| Compound | Symmetry | Case | Theory | Remark | Result | experiment |
|---|---|---|---|---|---|---|
| 15R-CSi | - | ε_biax = -0.5% in the (0001) plane | DFT (PBEsol) | - | low-frequency dielectric constant 10.6 | unstrained CSi (15R, R3m): static permittivity 9.7 (in the basal plane) |
| AlSb | F-43m | +1% uniaxial strain along [111], other dimensions held | HSE06 hybrid DFT | doubtful: the k-points may have missed a band edge, or a crossing of bands | computed VBM–CBM gap 1.74 eV | unstrained AlSb (sphalerite, F-43m): band gap 1.6 eV (298 K) |
| rock-salt AsIn | - | +1.6% [110] uniaxial strain | DFT (PBEsol) | - | mean density of states in a window of roughly ±0.2 eV centred on E_F 0.563 states/eV per atom; average electron speed at the Fermi level 8.409 10⁵ m/s; strain-induced change in total energy 1.241 meV atom⁻¹; uniaxial stress (tension positive) 1.014 GPa | - |
| O8Ti3Zr | Cm, monoclinic | +3% [100] uniaxial strain | rigid-ion Morse (force field) | - | strain-induced change in total energy 3.270 meV atom⁻¹; uniaxial stress (tension positive) 2.741 GPa | - |
| zinc-blende SiGe | F-43m | - | DFT-LDA | - | bulk elastic modulus 86 GPa | - |
| Ti4NbN5 | I4/m | -3% biaxial strain in the (001) plane | r2SCAN meta-GGA | - | volume per atom 9.3 Å³ per atom | - |
| Al2InN4Sc | I-4, tetragonal | ε = +2.4% along [001], all other strain components zero | DFT (PBEsol) | without LO-TO splitting | highest-frequency Γ mode without LO–TO splitting 651 cm⁻¹ | - |
| AsBiO6Sr2 | I4/m, tetragonal | ε_biax = -4.5% in the (001) plane | DFT (PBE) | - | out-of-plane strain ε_⊥ for the (001) orientation 3.626 % | - |
| Zr2TiSiO8 | I-4m2 | - | DFT (PBEsol) | doubtful | m_e* 1.59 m_e | - |
| wurtzite CdSe | P63mc | -1.5% uniaxial strain along [0001] | HSE06@PBE | - | computed VBM–CBM gap 1.48 eV | unstrained CdSe (P63mc): band gap 1.7 eV (bulk) |
| AlInSb2 | P-4m2, tetragonal | -0.75% [001] uniaxial strain | HSE06@PBE | - | computed VBM–CBM gap 1.36 eV | - |
| ClCs | Pm-3m, cubic | ε_biax = -4.5% in the (110) plane | PET-OMAD-S (machine-learned potential) | - | strain-induced change in total energy 18.57 meV atom⁻¹; average in-plane stress (tensile positive) -2.247 GPa | - |
| MnTe | Cmc21 | - | DFT (PBEsol) | - | highest spin magnetic moment among all atomic sites 3.923 Bohr magnetons | MnTe (NiAs type, P63/mmc): ordered moment 5 μB (for Mn) |
| Ca2SbPSe6 | Fm-3m | - | DFT (PBE) | - | mean density of states in a window of roughly ±0.2 eV centred on E_F 0.664 states/eV per atom | - |
| Al4AsP2Sb | R3m, rhombohedral | - | GFN1-xTB (tight binding) | without LO-TO splitting | highest-frequency Γ mode without LO–TO splitting 455 cm⁻¹ | - |
| Si2Sn | I-4m2, tetragonal | ε_biax = -2.25% in the (001) plane | PET-OMAD-S (machine-learned potential) | - | strain-induced change in total energy 8.007 meV atom⁻¹; average in-plane stress (tensile positive) -2.388 GPa | - |
| AuInSe | Cmme, orthorhombic | - | DFT (PBE) | doubtful | enthalpy of formation -0.05 eV/atom | - |
| Bi2FeLaO6 | R3, rhombohedral | - | PET-OMat-S (machine-learned potential) | without LO-TO splitting | highest-frequency Γ mode without LO–TO splitting 554 cm⁻¹ | - |
| AsMn | Pnma, orthorhombic | - | DFT (PBEsol) | - | enthalpy of formation -0.31 eV/atom | AsMn (kaneite, P63/mmc): formation enthalpy -57.3 kJ/mol (single crystal, 298.15 K) |
| Be2HgSeTe2 | I-4m2, tetragonal | - | PET-OMAD-S (machine-learned potential) | without LO-TO splitting | highest-frequency Γ mode without LO–TO splitting 502 cm⁻¹ | - |
| Cs4KF5 | C2/m | - | DFT (PBEsol) | - | lowest q = 0 optical phonon frequency ν_opt (minus sign if imaginary) 45.31 cm⁻¹ | - |
| BaCaRu2O6 | I-42m | - | DFT (PBEsol) | - | computed VBM–CBM gap 0.00 eV | - |
| Ba2O5Sb2 | P2_1/c, monoclinic | ε_biax = +2% in the (001) plane | DFT (PBE) | doubtful | hole effective mass (harmonic mean over directions) 1.495 m_e | - |
| zinc-blende NiO | F-43m | - | DFT (PBE) | - | mean density of states in a window of roughly ±0.2 eV centred on E_F 0.901 states/eV per atom; average electron speed at the Fermi level 2.458 10⁵ m/s; spin polarization ratio near the Fermi energy -51.05 %; highest spin magnetic moment among all atomic sites 1.436 Bohr magnetons | NiO (Fm-3m): ordered moment 1.9 μB (for Ni) |